First-principles data

an isolated pair of neutral P and Se atoms, lowest electronic state found, head-on collision, by centre-of-mass energy; scalar-relativistic r2SCAN (remark: not checked against measurements); classical turning point at 1 eV: 1.610 Å; classical turning point at 3 eV: 1.555 Å; classical turning point at 10 eV: 1.430 Å; classical turning point at 30 eV: 1.245 Å; classical turning point at 100 eV: 0.973 Å; classical turning point at 300 eV: 0.722 Å
an isolated pair of neutral Cs and Hg atoms, lowest electronic state found, head-on collision, by centre-of-mass energy; scalar-relativistic r2SCAN (remark: not checked against measurements); classical turning point at 1000 eV: 0.785 Å; classical turning point at 3000 eV: 0.577 Å
V–Rh pair (neutral atoms, isolated), lowest electronic state found, head-on collision, by centre-of-mass energy; scalar-relativistic LDA (remark: not checked against measurements); classical turning point at 1000 eV: 0.593 Å; classical turning point at 3000 eV: 0.4107 Å
Be–Sn pair (neutral atoms, isolated), lowest electronic state found, head-on collision, by centre-of-mass energy; scalar-relativistic ωB97M-V (remark: not checked against measurements); classical turning point at 1 eV: 1.807 Å; classical turning point at 3 eV: 1.656 Å; classical turning point at 10 eV: 1.396 Å; classical turning point at 30 eV: 1.094 Å; classical turning point at 100 eV: 0.805 Å; classical turning point at 300 eV: 0.583 Å